Simulation summary

r²SCAN+rVV10 run on CdSn2S3 (space group Imm2), sheet, 1 layer (remark: doubtful: it relaxed to a cell whose proportions differ from the given one's by over 8%) finished: formation energy per atom = -0.52 eV/atom
r²SCAN+D3(BJ) run on 4Hb-tantalum(IV) sulfide, Zn substitutional on Ta (site 2 of 2), 1/12 substitution finished: density of electronic states g(E) within roughly 0.4 eV on either side of the Fermi level = 0.455 states/eV per atom
DFT-PBEsol run on AgZnPS3O (space group P1, No. 1) finished: formation energy per atom = -0.69 eV/atom
DFT-PBEsol run on Ag3Zn3Al (space group P63/m, No. 176), (0001) surface, film thickness 6.7 Å finished: E_surf = 0.99 J/m^2